crystal, space group, theory, reflectance (450 nm) [%], reflectance (550 nm) [%], reflectance (633 nm) [%], reflectance (650 nm) [%]
orthorhombic GaY4Ge3, #25, r2SCAN, 44, 43, 40, 39
RuRhGaSi, F-43m, r2SCAN, 48, 45, 46, 47
hexagonal Ga5Sr5Si, #187, r2SCAN, 56, 53, 55, 55
tetragonal Ni2CaAsP, #107, r2SCAN, 46, 49, 44, 44
Pd3AuBi6Sb2, R-3, r²SCAN+rVV10, 67, 67, 65, 65
cubic ZnPdTiMg, #216, r2SCAN, 44, 47, 51, 52
hexagonal Ga2CrSc6, #189, r2SCAN, 39, 41, 48, 50
Pt6Ag5, C2/m, r2SCAN, 59, 64, 68, 69
tetragonal GaAg15Mg4, #123, r2SCAN, 54, 82, 90, 91
tetragonal Al4RhLaSi2, #123, r2SCAN, 51, 54, 56, 56
tetragonal Ga2RhHf2, #127, r2SCAN, 51, 46, 46, 46
Nb3S4, P-3m1, r²SCAN+rVV10, 40, 35, 38, 40
orthorhombic Ga3InBa2, #69, r2SCAN, 45, 31, 31, 38
CaPdGaSn, R3m, r2SCAN, 39, 49, 58, 58
tetragonal Al2Cu4TiMg, #123, r2SCAN, 50, 49, 54, 55
Y2Mg3Cu, P63/mmc, r2SCAN, 49, 47, 60, 62
monoclinic Ga2Au7Ca2, #12, r2SCAN, 55, 67, 70, 71
CdMn7O12, Im-3, r²SCAN+U, 14, 16, 15, 15
monoclinic In5Ag4, #12, r2SCAN, 82, 81, 80, 80
orthorhombic GaPt6Pd5, #71, r2SCAN, 66, 71, 74, 74
rhombohedral Al3ZnLa4, #166, r2SCAN, 69, 59, 57, 58
orthorhombic Cu5Pt6Ta, #65, r2SCAN, 59, 59, 58, 58
tetragonal Ni2CoV3, #123, r2SCAN, 59, 59, 60, 60
TaNb3N, P2/m, r2SCAN, 53, 55, 58, 59